First-principles data

Na₃SmMn₃O₃(AsO₄)₃ (P6₃/m, no. 176) / r2SCAN+U shifted to the HSE06 gap / ordinary-ray index of refraction at a wavelength of 589 nm: 1.84 / refractive index for 589 nm light polarised parallel to the c-axis: 1.95
Zn₃(PO₄)₂·H₂O (P2₁/c, no. 14) / r2SCAN shifted to the HSE06 gap / refractive index along the b axis at 589 nm: 1.64 / refractive index n for 589 nm light polarised normal to (001): 1.64 / RI at 589 nm (along a): 1.65